Simulation summary

AgAlS2 in P3m1, -2.4% biaxial strain in the (11-20) plane; WC; computed smallest direct gap 2.006 eV; vs experiment: unstrained AgAlS2 (chalcopyrite, I-42d): band gap = 3.13 eV
TiPt2S3Se3 in Cm, monoclinic, -1.5% biaxial strain in the (001) plane; HSE06+D3(BJ); computed smallest direct gap 1.214 eV
Mg2SiO4 in Cmc21, orthorhombic, at 10 GPa; r2SCAN; computed smallest direct gap 6.264 eV; vs experiment: Mg2SiO4 (forsterite, Pnma) at ambient pressure: band gap = 8.7 eV (300 K, normal-incidence specular reflectance)
Hg3HfTi2N6 in C2/m, monoclinic; HSE06 (remark: doubtful: two programs disagree under PBEsol); computed smallest direct gap 2.053 eV
Al6P5As in P-4m2, tetragonal; HSE06; computed smallest direct gap 2.220 eV
MgV2O6 in C2/m, -1.6% biaxial strain in the (001) plane; DD-r²SCANH (remark: doubtful: this method may have relaxed the cell to another structure than the given one); computed smallest direct gap 5.451 eV
GeSi3 in Cmcm, orthorhombic, -1.5% biaxial strain in the (001) plane; GW (G0W0@HSE06); computed smallest direct gap 1.021 eV
In2Ga3BP6 in Pmm2, orthorhombic; HSE06; computed smallest direct gap 1.094 eV; directional harmonic mean hole mass ⟨1/mh*⟩⁻¹ 0.260 mₑ